Computed values

r²SCAN run on tetragonal YTi2AlC (yttrium titanium aluminum carbide) (space group P4/mmm, No. 123) finished: density of states within about 0.4 eV of the Fermi energy = 0.723 states/eV per atom